r²SCAN predicts that Be4LiN8V3 (space group P-4) has a formation energy from the elements of -1.02 eV atom⁻¹.
r²SCAN predicts that Hg2InPb (space group P4/mmm) has a formation energy from the elements of 0.04 eV atom⁻¹.